r2SCAN+rVV10 predicts that Rb2Ce3S6 in C2/m has a per-atom electron population of the occupied Rb(4p) states of 6.0, a band center ε_4p − EF of occupied Rb states of -11.17 eV, a per-atom electron population of the occupied Ce(5d) states of 1.9, a per-atom electron population of the occupied Ce(4f) states of 1.1, a band center ε_4f − EF of occupied Ce states of -0.65 eV and a per-atom electron population of the occupied S(3p) states of 4.7.

r2SCAN predicts that rubidium lead niobium oxide (RbPbNbO4) in P21/m has a per-atom electron population of the occupied Nb(4d) states of 2.7, a centroid of the occupied Nb 4d PDOS (E_VBM = 0) of -2.67 eV, a per-atom electron population of the occupied O(2p) states of 4.9 and a centroid of the occupied O 2p PDOS (E_VBM = 0) of -1.60 eV.

r2SCAN gives Ca2In2O5 in Ima2 a per-atom electron population of the occupied In(5s) states of 0.6, a centroid of the occupied In 5s PDOS (E_VBM = 0) of -5.32 eV, a per-atom electron population of the occupied In(5p) states of 0.8, a centroid of the occupied In 5p PDOS (E_VBM = 0) of -3.33 eV, a per-atom electron population of the occupied O(2p) states of 5.1 and a centroid of the occupied O 2p PDOS (E_VBM = 0) of -2.32 eV.

r2SCAN predicts that iron titanium telluride (FeTi3Te6) in R-3 has a per-atom electron population of the occupied Te(5p) states of 4.5 and a band center ε_5p − EF of occupied Te states of -3.31 eV.

r2SCAN gives BaAuGa in P-6m2 a per-atom electron population of the occupied Ba(5p) states of 6.0, a band center ε_5p − EF of occupied Ba states of -13.74 eV, a per-atom electron population of the occupied Au(5d) states of 9.7, a band center ε_5d − EF of occupied Au states of -4.69 eV, a per-atom electron population of the occupied Ga(4s) states of 1.6 and a band center ε_4s − EF of occupied Ga states of -5.96 eV.

r2SCAN+rVV10 predicts that Ge2Se6Tl3U in C2/m has a per-atom electron population of the occupied Ge(4s) states of 1.9, a centroid of the occupied Ge 4s PDOS (E_VBM = 0) of -6.25 eV, a per-atom electron population of the occupied Ge(4p) states of 1.8, a per-atom electron population of the occupied Se(4p) states of 4.3 and a centroid of the occupied Se 4p PDOS (E_VBM = 0) of -2.19 eV.

r2SCAN predicts that La2Ni16In intermetallic in R3m has a per-atom electron population of the occupied La(5d) states of 2.5, a band center ε_5d − EF of occupied La states of -2.88 eV, a per-atom electron population of the occupied La(4f) states of 0.3, a band center ε_4f − EF of occupied La states of -1.84 eV, a per-atom electron population of the occupied Ni(3d) states of 8.8 and a band center ε_3d − EF of occupied Ni states of -1.95 eV.

r2SCAN gives TiPt12Ga3 in P4/mmm a per-atom electron population of the occupied Ga(4p) states of 2.1 and a band center ε_4p − EF of occupied Ga states of -4.99 eV.

r2SCAN+U gives KMnNpO6 in P312 a per-atom electron population of the occupied Np(5f) states of 3.5, a centroid of the occupied Np 5f PDOS (E_VBM = 0) of -2.17 eV, a per-atom electron population of the occupied O(2p) states of 4.6 and a centroid of the occupied O 2p PDOS (E_VBM = 0) of -2.52 eV.

r2SCAN predicts that V2Cu3Ga8 intermetallic in I-43d has a per-atom electron population of the occupied V(3d) states of 4.2, a band center ε_3d − EF of occupied V states of -1.47 eV, a per-atom electron population of the occupied Cu(3d) states of 9.7, a band center ε_3d − EF of occupied Cu states of -3.61 eV, a per-atom electron population of the occupied Ga(4s) states of 1.1 and a band center ε_4s − EF of occupied Ga states of -6.55 eV.

r2SCAN+rVV10 predicts that C10H13NO6 in P1 has a per-atom electron population of the occupied N(2p) states of 3.9 and a centroid of the occupied N 2p PDOS (E_VBM = 0) of -7.23 eV.

r2SCAN predicts that YScZn4 intermetallic in P6/mmm has a per-atom electron population of the occupied Y(4d) states of 2.5, a band center ε_4d − EF of occupied Y states of -1.86 eV, a per-atom electron population of the occupied Sc(3d) states of 2.3, a band center ε_3d − EF of occupied Sc states of -1.67 eV, a per-atom electron population of the occupied Zn(3d) states of 9.9 and a band center ε_3d − EF of occupied Zn states of -7.29 eV.

r2SCAN gives AuZn2 intermetallic in I4/mmm a per-atom electron population of the occupied Au(5d) states of 9.8, a band center ε_5d − EF of occupied Au states of -5.25 eV, a per-atom electron population of the occupied Zn(3d) states of 10 and a band center ε_3d − EF of occupied Zn states of -7.82 eV.

r2SCAN gives TaNbW4Mo2 intermetallic in P-4m2 a per-atom electron population of the occupied Mo(4d) states of 5.3 and a band center ε_4d − EF of occupied Mo states of -2.51 eV.

r2SCAN gives Fr2O7P2Sr in C2/c a per-atom electron population of the occupied P(3p) states of 1.1, a centroid of the occupied P 3p PDOS (E_VBM = 0) of -4.71 eV, a per-atom electron population of the occupied O(2p) states of 5.1 and a centroid of the occupied O 2p PDOS (E_VBM = 0) of -2.28 eV.

r2SCAN+rVV10 gives CrV2Se6 in C2/m a per-atom electron population of the occupied Cr(3d) states of 4.9, a band center ε_3d − EF of occupied Cr states of -2.09 eV, a per-atom electron population of the occupied V(3d) states of 3.8, a band center ε_3d − EF of occupied V states of -2.29 eV, a per-atom electron population of the occupied Se(4p) states of 4.4 and a band center ε_4p − EF of occupied Se states of -2.94 eV.